According to rev-vdW-DF2, trigonal Bi₄NI (#156) has an atomic volume of 28.7 Å3/atom. At the LDA level, orthorhombic NiCo₄Si₁₀ (#71) (2 GPa) shows a D(E) averaged from about 0.4 eV below to about 0.4 eV above EF of 0.281 states/eV per atom. At the MS2 level, cubic palladium (Pd) (#225) shows a bulk modulus B of 202 GPa. As measured, it has a bulk modulus of 189 GPa (fcc, 293 K, adiabatic). At the PET-OMat-S (machine-learned potential) level, monoclinic Pb₆SSe₂Te₃ (#12) shows an atomic volume of 32.1 Å3/atom. According to PBEsol, rhombohedral B₄AlNSb₄ (#160) has a lowest ω_opt(Γ) (< 0 if imaginary) of 42.70 1/cm. According to PBE+D3(BJ), monoclinic ZrHf₂S₆ (#12) (+1% equibiaxial strain in (001)) has a reciprocal of the direction-averaged inverse hole effective mass of 0.672 m_0, a total energy per atom referenced to zero strain of 2.082 meV atom⁻¹ and an average in-plane stress (tensile positive) of 1.613 GPa. According to vdW-DF-C09, orthorhombic SnMgO₂ (#38) has a calculated lowest direct band-gap energy E_dir of 1.318 eV. At the PBE+D3(BJ) level, trigonal ReWS₂Te₂ (#156) shows a formation energy of -0.27 eV atom⁻¹. According to PBE+D3(BJ), monoclinic aluminum chloride (AlCl₃) (#12) (-1% equibiaxial strain in (001)) has a lowest ω_opt(Γ) (< 0 if imaginary) of 116.7 1/cm and a mean clamped-ion dielectric constant of 3.142. At the r2SCAN level, CsLuF4 (R-3m) (on the lattice of RbLuF4) shows a calculated lowest direct band-gap energy E_dir of 7.156 eV. At the LDA level, tetragonal BiLiO₂ (#99) (remark: doubtful) shows a reciprocal of the direction-averaged inverse hole effective mass of 0.720 m_0. At the LDA (VWN) level, orthorhombic Fe₇Mn (#65) (+1% equibiaxial strain in (010)) shows a calculated VBM–CBM gap of 0.00 eV.